First-principles data

Within GGA-PBE, a sheet of Bi2Br3I3 (+4.8% uniaxial strain in its plane, at right angles to a shortest lattice vector) is found to have a calculated energy gap of 2.61 eV. CuInS₂ (Pmn2₁, no. 31) was studied in PET-MAD-S 1.6 (machine-learned potential), where its lowest optical-branch frequency at the BZ center (negative for an imaginary mode) equals 50.70 cm^-1.